Calculated properties

Task: estimate the MACE-MPA-0+D3(BJ) (machine-learned potential) result for CsK$_{2}$OCl (space group P4/mbm).
Answer: cell volume per atom 29 Å³/atom

Task: estimate the r2SCAN result for intermetallic Ir$_{2}$PdGa$_{3}$ (space group P4/mmm).
Answer: a-axis lattice constant 2.915 Å, c lattice constant 9.971 Å, mass density 13.72 g/cc, mean nearest-neighbour (NN) spacing 2.631 Å and closest atom–atom distance 2.613 Å